## Mn₂Fe₃Ga₃ (Pmmm, no. 47)
DFT-r2SCAN results
μ_Mn: 3.15 μB

## Fe3NiN (Pm-3m)
DFT-r2SCAN results
μ_Fe: 2.57 μB
μ_Ni: 0.85 μB
μ_N: 0.05 μB

## Co2NiPtN (P4/mmm)
DFT-r2SCAN results
μ_Co: 1.77 μB
μ_Ni: 0.54 μB
μ_Pt: 0.30 μB
μ_N: 0.11 μB

## Ti₂Fe₂₁B₆ (Fm3̄m, no. 225)
DFT-r2SCAN results
μ_Ti: -1.00 μB
μ_B: -0.21 μB

## LiMgZnF₆ (P4₂nm, no. 102)
DFT-r2SCAN results
μ_Zn: 0.27 μB

## NaCaPuBr₆ (P3̄1c, no. 163)
r2SCAN+U results
μ_Pu: 4.81 μB

## Cs₂NaMo₃F₁₂ (R3̄m, no. 166)
r2SCAN+U results
μ_Mo: 1.69 μB

## VWP₄ (Cm, no. 8)
DFT-r2SCAN results
μ_V: 0.44 μB
μ_W: 0.11 μB

## Y2FeB (R3m)
r2SCAN+rVV10 results
μ_Fe: 1.66 μB
μ_B: -0.08 μB

## Mo₃FeB₃ (Cmcm, no. 63)
DFT-r2SCAN results
μ_Fe: 1.74 μB

## PuHfF₇ (P2₁, no. 4)
DFT-r2SCAN results
μ_Pu: 4.39 μB

## K₂Ce₂TiS₆ (C2/m, no. 12)
r2SCAN+rVV10 results
μ_Ce: 0.91 μB
μ_Ti: 0.16 μB

## YHfCo₄ (F4̄3m, no. 216)
DFT-r2SCAN results
μ_Y: -0.25 μB
μ_Hf: -0.42 μB
μ_Co: 1.36 μB

## KNa₄Cu₃F₁₂ (Im3̄, no. 204)
DFT-r2SCAN results
μ_Cu: 0.51 μB
μ_F: 0.04 μB

## BaY₂Mg₉ (R3̄m, no. 166)
DFT-r2SCAN results
μ_Y: 0.12 μB

## CePtCd (P6̄2m, no. 189)
DFT-r2SCAN results
μ_Ce: 1.00 μB

## Ag₂PbInF₈ (P1̄, no. 2)
DFT-r2SCAN results
μ_Ag: 0.33 μB

## LaNpO₂Te (Cmcm, no. 63)
DFT-r2SCAN results
μ_Np: 3.31 μB

## Ru2BrCl5 (Pmmn)
r2SCAN+rVV10 results
μ_Ru: 0.22 μB
μ_Br: 0.04 μB

## NaGdCr2O8 (I-4m2)
DFT-r2SCAN results
μ_Gd: 6.88 μB

## YPa₂O₆ (Immm, no. 71)
DFT-r2SCAN results
μ_Pa: 0.39 μB

## SrBe₂MnF₈ (C2/m, no. 12)
r2SCAN+U results
μ_Mn: 4.21 μB

## La₂YNi (Cmcm, no. 63)
DFT-r2SCAN results
μ_Y: 0.08 μB

## BaCuBe₂F₈ (C2/m, no. 12)
r2SCAN+U results
μ_Cu: 0.83 μB